ωB97M-V//ωB97X-D3(BJ) gives gaseous MoCl3Br (name: bromotrichloromolybdenum) (remark: the singlet is spin-contaminated, so the true gap is probably about twice this) a relative electronic energy of the singlet (triplet = 0) of 0.32 eV.

ωB97M-V//ωB97X-D3(BJ) gives gaseous Mo(NtBu)2H⁻ (triplet, anion of: bis(tert-butylimido)hydridomolybdenum) (remark: the singlet is spin-contaminated, so the true gap may differ much; a ground state's spin is unsure) a relative electronic energy of the singlet (triplet = 0) of 0.12 eV.

B2GP-PLYP-D3(BJ)//ωB97X-D3(BJ) gives gaseous TiCl(NH2)2⁻ (triplet, anion of: diamidochlorotitanium) (remark: the singlet is spin-contaminated, so the true gap may differ much; a ground state's spin is unsure) a relative electronic energy of the singlet (triplet = 0) of 0.20 eV.

r2SCAN-D4//ωB97X-D3(BJ) gives gaseous ZrClBr2⁻ (triplet, anion of: dibromochlorozirconium) (remark: the singlet is spin-contaminated, so the true gap may differ much; a ground state's spin is unsure) a relative electronic energy of the singlet (triplet = 0) of 0.06 eV.

ωB97M-V//ωB97X-D3(BJ) predicts that gaseous Nb(NtBu)H (name: (tert-butylimido)hydridoniobium) (remark: the singlet is spin-contaminated, so the true gap is probably about twice this) has a relative electronic energy of the singlet (triplet = 0) of 0.27 eV.

ωB97M-V//ωB97X-D3(BJ) predicts that gaseous NbFCl⁺ (triplet, cation of: chlorofluoroniobium) (remark: the singlet is spin-contaminated, so the true gap is probably about twice this) has a relative electronic energy of the singlet (triplet = 0) of 0.34 eV.

r2SCAN-D4//ωB97X-D3(BJ) predicts that gaseous RuF3⁺ (triplet, cation of: ruthenium trifluoride) (remark: the singlet is spin-contaminated, so the true gap is probably about twice this; a ground state's spin is unsure) has a relative electronic energy of the singlet (triplet = 0) of 0.27 eV.

PBE0-D3(BJ)//ωB97X-D3(BJ) predicts that gaseous WCl2Br3⁻ (triplet, anion of: tribromodichlorotungsten) (remark: the singlet is spin-contaminated, so the true gap is probably about twice this) has a relative electronic energy of the singlet (triplet = 0) of 0.34 eV.

PBE0-D3(BJ)//ωB97X-D3(BJ) predicts that gaseous RuH2Cl2 (name: dichlorodihydridoruthenium) (remark: the singlet is spin-contaminated, so the true gap is probably about twice this) has a relative electronic energy of the singlet (triplet = 0) of 0.33 eV.

B2GP-PLYP-D3(BJ)//ωB97X-D3(BJ) gives gaseous MoI4 (name: molybdenum tetraiodide) (remark: the singlet is spin-contaminated, so the true gap is probably about twice this) a relative electronic energy of the singlet (triplet = 0) of 0.30 eV.

ωB97M-V//ωB97X-D3(BJ) gives gaseous IrCp(PH3) (name: (cyclopentadienyl)(phosphine)iridium) (remark: the singlet is spin-contaminated, so the true gap is probably about twice this) a relative electronic energy of the singlet (triplet = 0) of 0.21 eV.

PBE0-D3(BJ)//ωB97X-D3(BJ) gives gaseous Se(SiH3)⁺ (triplet, cation of: (silyl)selenium) (remark: the singlet is spin-contaminated, so the true gap is probably about twice this) a relative electronic energy of the singlet (triplet = 0) of 0.39 eV.